According to vdW-DF3-opt1, Mg4S2SeTe (space group Pm) has a theoretical electronic band gap of 1.94 eV. At the HSE12 level, CsRbHgGeSe4 (space group I222) shows a theoretical electronic band gap of 2.90 eV.